w-ZnO with a 180° domain wall on (11-20), armchair 180° wall, a-lattice strained biaxially by +5%, ⊥ P_s by r²SCAN+rVV10 -> mean bond length of Zn (inside a domain) 2.003 Å, mean bond length of Zn (at the wall) 2.007 Å, mean bond length of Zn (at the moving wall's transition state) 2.018 Å